DFT results

Q: What does r2SCAN+rVV10 give for the (100) surface plane of CdEu₂As₂ in Cmc2₁, no. 36 (top layer CdEu2As2, then CdEu2As2)?
A: The work function is 3.5 eV.

Q: What does r²SCAN give for the (20-1) surface of Pd5Te in C2/m (ending in Pd over Pd and Pd)?
A: The work function is 4.9 eV.

Task: estimate the r²SCAN result for the (100) surface plane of PtNi₃ in P4/mmm, no. 123 (top layer NiPt, then 2 Ni).
Answer: work function 4.5 eV

Q: What does r²SCAN give for the (010) surface plane of Sc₆Se₅S in C2/m, no. 12 (top layer 2 Se, then 2 Sc)?
A: The work function is 3.0 eV.

Q: What does r²SCAN give for the (101) surface plane of Rh₄ThB₄ in P4₂/nmc, no. 137 (top layer half a layer of Th₂B₂, then Rh)?
A: The work function is 3.5 eV.

Task: estimate the r²SCAN result for the (001) surface plane of Ga₆PdLa in P4/mmm, no. 123 (top layer Ga, then 2 Ga).
Answer: work function 4.2 eV

Task: estimate the r²SCAN result for the (011) surface plane of Zn₅Rh in Immm, no. 71 (top layer Zn, then Zn and Zn).
Answer: work function 4.3 eV

Q: What does r²SCAN give for the (001) surface plane of Pd₃Te₄ in C2/m, no. 12 (top layer Te, then Pd)?
A: The work function is 5.0 eV.

Q: What does r2SCAN+rVV10 give for the (010) surface plane of Bi₂LaSrS₆ in P2₁/c, no. 14 (top layer S, then S (out of BiS), Bi (out of BiS) and S)?
A: The work function is 4.0 eV.

Task: estimate the r²SCAN result for the (10-11) surface plane of Ni₄ZnO₈ in R-3m, no. 166 (top layer O, then O and ZnNi₂).
Answer: work function 6.7 eV

Q: What does r2SCAN+rVV10 give for the (10-10) surface of Sc3AsTe3 in P63/m (ending in Te over Sc)?
A: The work function is 5.8 eV.

Task: estimate the r²SCAN result for the (010) surface plane of MnSi₄P₄ in P1, no. 1 (top layer P, then Si).
Answer: work function 4.9 eV

Experimentally, Mo2N (phase not stated) has a work function of 5.33 eV.
Q: What does r²SCAN give for the (0001) surface plane of Mo₂N (dimolybdenum nitride) in P6₃/mmc, no. 194 (top layer half a layer of N, then Mo)?
A: The work function is 5.6 eV.

Task: estimate the r²SCAN result for the (01-11) surface plane of Cu₂CaF₉ in P321, no. 150 (top layer half a layer of F, then F and F) (remark: The work function lies outside the usual range, so it may be wrong; The electron affinity lies outside the usual range, so it may be wrong).
Answer: work function 9.1 eV

Q: What does r²SCAN give for the (10-11) surface plane of CuCaP in P6₃/mmc, no. 194 (top layer Cu, then P)?
A: The work function is 4.0 eV.

Task: estimate the r²SCAN result for the (101) surface of ScNiCuSi2 in I-4m2 (ending in Sc over Ni).
Answer: work function 2.9 eV

Task: estimate the r²SCAN result for the (100) surface of CuBSe2 in C2/m (ending in Cu2Se2 over B).
Answer: work function 5.6 eV

Task: estimate the r²SCAN result for the (100) surface plane of AgLa₃ in P4/mmm, no. 123 (top layer LaAg, then 2 La).
Answer: work function 3.1 eV

Task: estimate the r²SCAN result for the (100) surface plane of L12 Pd₃Fe (top layer FePd, then 2 Pd).
Answer: work function 4.7 eV

Q: What does r²SCAN give for the (101) surface plane of RhFeSr₃O₇ in I4mm, no. 107 (top layer FeO, then O and Sr)?
A: The work function is 4.2 eV.

Q: What does r²SCAN give for the (001) surface plane of Ir₂FeSr₆O₁₂ in C2/m, no. 12 (top layer 3 O, then 3 Sr)?
A: The work function is 2.8 eV.

Q: What does r²SCAN give for the (001) surface of Hf2S3 in Cc (ending in 3 S over 3 Hf, 3 S and Hf)?
A: The work function is 5.2 eV.

Q: What does r²SCAN give for the (101) surface plane of Fe₂CaSi₂ in I4/mmm, no. 139 (top layer Ca, then Fe)?
A: The work function is 2.3 eV.

Task: estimate the r²SCAN result for the (001) surface plane of Cu₂YSi₂ in I4/mmm, no. 139 (top layer half a layer of Y, then Si).
Answer: work function 3.1 eV

Q: What does r2SCAN+rVV10 give for the (10-11) surface plane of ZnHg₄Te₅ in R3m, no. 160 (top layer Te, then Hg, Te, Hg, Te and Zn)?
A: The work function is 4.6 eV.

Task: estimate the r²SCAN result for the (11-20) surface plane of Sn₅Ir₆B₂ in P-62m, no. 189 (top layer half a layer of Sn, then Sn₂B₂).
Answer: work function 4.6 eV

Q: What does r²SCAN give for the (111) surface plane of Cu₂Ti₄O in Fd-3m, no. 227 (top layer 3 Cu, then 3 Ti)?
A: The work function is 4.4 eV.

Q: What does r²SCAN give for the (100) surface plane of Al₄PdLa in Cmcm, no. 63 (top layer Al4PdLa, then Al4PdLa)?
A: The work function is 4.0 eV.

Q: What does r²SCAN give for the (11-20) surface of Fe6Ge2Si in P-62m (ending in 2 Fe over Ge2Si)?
A: The work function is 4.2 eV.

Q: What does r²SCAN give for the (10-11) surface plane of Ga₂Pd₃NiLa₂ in P3m1, no. 156 (top layer Ga, then La)?
A: The work function is 3.2 eV.

Q: What does r²SCAN give for the (100) surface plane of PdIrMg₄La₂ in Amm2, no. 38 (top layer Mg, then LaPd)?
A: The work function is 3.3 eV.

Q: What does r²SCAN give for the (0001) surface plane of ZnBiF₆ in P-31c, no. 163 (top layer half a layer of Zn, then 3 F)?
A: The work function is 7.6 eV.